[r²SCAN + transition-state theory] an O vacancy in amorphous InGaZnO4 of low density (5.24 g/cm³), 168-atom sample no. 8 (remark: a learned potential made the glass; not checked against measurements): log10(D [cm²/s]) (q = +2, T = 100 °C) = -23.1, log10(D [cm²/s]) (q = +2, T = 200 °C) = -18.4, log10(D [cm²/s]) (q = +2, T = 300 °C) = -15.3, log10(D [cm²/s]) (q = +2, T = 400 °C) = -13.2